Computed values

cubic trisilicon tetranitride (Si3N4) [No. 220], constrained to the Ge3N4 lattice by PBE → mean distance to the closest neighbouring atom 1.857 angstrom, average nearest-neighbor distance at the 4-coordinate Si site 1.857 angstrom
W3Mo5N8 [P-6m2], +1.5% uniaxial strain along [0001], other dimensions held by r2SCAN → mean distance to the closest neighbouring atom 2.169 angstrom, shortest W–neighbor distance in the first coordination shell 2.145 angstrom, maximum first-shell bond length around tungsten 2.288 angstrom
cubic InFeO3 [No. 221], constrained to the LaFeO3 lattice by PBE → mean distance to the closest neighbouring atom 2.096 angstrom, average nearest-neighbor distance at the 12-coordinate In site 2.738 angstrom
rhombohedral NdMo6Te8 [No. 148], constrained to the NdMo6Se8 lattice by PBEsol → mean distance to the closest neighbouring atom 2.601 angstrom, average distance from the Te site to its first coordination shell 2.674 angstrom